Compound, Symmetry, Theory, Formation energy [eV/atom]
GaSnF7, #4, r²SCAN+rVV10, -2.8